First-principles data

## Fe2CoPd in P4/mmm
DFT-PBE results
net magnetic moment: 1.91 μB/atom

## tetragonal aluminum thiophosphate (AlPS4) in P-42c, +2% equibiaxial strain in (001)
PBE+D3(BJ) results
strain normal to the (001) plane: -2.755 %

## Pb2HfNbO6 in P4/mmm
DFT-PBE results
lattice constant a: 4.116 Å
lattice constant c: 8.251 Å
density: 9.286 g/cm³
mean distance to the nearest neighbour: 2.219 Å
shortest distance from O to its first shell of neighbours: 2.029 Å
longest distance from O to its first shell of neighbours: 2.096 Å

## orthorhombic ordered Sn0.25Ge0.25Si0.5O2 in Cmm2, +1.2% strain applied along the [100] axis
DFT-PBEsol results
volume: 9.3 Å³/atom